DFT results

Q: What does vdW-DF-cx give for orthorhombic NbV3Rh4In2 in Amm2 (remark: doubtful: it includes the strain energy of another functional's geometry)?
A: The energy relative to the composition-weighted average of V2Rh2In and Nb2Rh2In in their I4/mmm forms is 20.32 meV atom⁻¹.